formula	symmetry	case	theory	remark	result
Nb5Pd4Au	P4/mmm	(110) surface, 7.9 Å film	r²SCAN+D3(BJ)	doubtful: it includes the strain energy of another functional's geometry	surface energy 2.68 J/m^2
Rb4Cd4O2SeS3	P1	-	DFT (r2SCAN)	-	directionally averaged hole effective mass (harmonic mean) 0.819 m0; energy relative to the composition-weighted average of Rb2Cd2OSe2 and Rb2Cd2OS2 in their C2/m forms 1.699 meV/atom
Sn4S4TeSe3	Pm	-	r²SCAN+D3(BJ)	-	589 nm reflectivity 30.91 %; n at 589 nm 3.421; 589 nm extinction coefficient 0.509; n at 193 nm 1.912; 193 nm extinction coefficient 2.538
Sc4CuTe	P2_1/m	Te-site I (ITe), substitution level 1/4	r²SCAN+SOC	doubtful: it includes the strain energy of another functional's geometry	energy of substitution 1.31 eV